Simulation summary

cobalt(II) oxide (space group P4$_2$/mnm) by a test of r²SCAN+U's magnetic order (no splitting calculated) (remark: not an altermagnet) → mean AM spin splitting at the HSE06 level 0.000 eV
yttrium chromite (space group Pnma) by DFT-HSE06 → mean AM spin splitting at the HSE06 level 0.022 eV
iron(III) bromide (space group R$\bar{3}$c) by a study of an altermagnet's splitting in HSE06 (with r²SCAN+U+rVV10's k-mesh correction) (remark: from a coarse k-mesh) → mean AM spin splitting at the HSE06 level 0.037 eV
CrMoN$_4$Sc$_2$ (space group C2) by DFT-HSE06 → mean AM spin splitting at the HSE06 level 0.048 eV
MnO$_2$Zn (space group I$\bar{4}$2d) by a study of an altermagnet's splitting in HSE06 (with r²SCAN's k-mesh correction) (remark: from a coarse k-mesh) → mean AM spin splitting at the HSE06 level 0.016 eV
NO$_5$PrSrTc$_2$ (space group I222) by DFT-HSE06 → mean AM spin splitting at the HSE06 level 0.067 eV
Cu2CrO5 (space group C2/c) by DFT-HSE06 → mean AM spin splitting at the HSE06 level 0.062 eV
Co$_2$O$_{24}$P$_6$Ti$_3$V (space group R3) by a test of r²SCAN+U's magnetic order (no splitting calculated) (remark: not an altermagnet) → mean AM spin splitting at the HSE06 level 0.000 eV
cupric oxide (space group Pbcm) by DFT-HSE06 → mean AM spin splitting at the HSE06 level 0.016 eV
GaV2O5 (space group C2/c) by DFT-HSE06 → mean AM spin splitting at the HSE06 level 0.084 eV
ammonium copper trifluoride (space group Pna2$_1$) by a study of an altermagnet's splitting in HSE06 (with r²SCAN's k-mesh correction) (remark: from a coarse k-mesh) → mean AM spin splitting at the HSE06 level 0.004 eV
Br$_6$Co$_2$Sn (space group I4mm) by DFT-HSE06 → mean AM spin splitting at the HSE06 level 0.030 eV
CaCuO2 (space group I41/amd) by a test of r²SCAN+U's magnetic order (no splitting calculated) (remark: not an altermagnet) → mean AM spin splitting at the HSE06 level 0.000 eV
K2CuMn2(SH)S3 (space group Aem2) by a study of an altermagnet's splitting in HSE06 (with r²SCAN's k-mesh correction) (remark: from a coarse k-mesh) → mean AM spin splitting at the HSE06 level 0.061 eV
MnMo$_2$O$_4$ (space group Fd$\bar{3}$m) by a test of r²SCAN+U's magnetic order (no splitting calculated) (remark: not an altermagnet) → mean AM spin splitting at the HSE06 level 0.000 eV
iron(III) fluoride (space group P4$_2$/mnm) by a test of r²SCAN+U's magnetic order (no splitting calculated) → mean AM spin splitting at the HSE06 level 0.000 eV
BiFe$_2$O$_6$Sb (space group R3) by a test of r²SCAN+U's magnetic order (no splitting calculated) (remark: not an altermagnet) → mean AM spin splitting at the HSE06 level 0.000 eV
hexagonal BaO$_3$Tc by DFT-HSE06 → mean AM spin splitting at the HSE06 level 0.019 eV
Y$_2$Mn$_2$Cm$_2$O$_5$Te$_2$F$_2$ (space group C2) by DFT-HSE06 → mean AM spin splitting at the HSE06 level 0.087 eV
CoTiO3 (space group R3c) by DFT-HSE06 → mean AM spin splitting at the HSE06 level 0.029 eV
sodium nickel oxide (space group C2/c) by a test of r²SCAN's magnetic order (no splitting calculated) → mean AM spin splitting at the HSE06 level 0.000 eV
GdBiO3 (space group R-3) by a test of r²SCAN's magnetic order (no splitting calculated) (remark: not an altermagnet) → mean AM spin splitting at the HSE06 level 0.000 eV
Cu$_2$GeO$_4$ (space group C2/m) by DFT-HSE06 → mean AM spin splitting at the HSE06 level 0.101 eV
GdO$_4$Ru (space group P$\bar{1}$) by a test of r²SCAN's magnetic order (no splitting calculated) (remark: not an altermagnet) → mean AM spin splitting at the HSE06 level 0.000 eV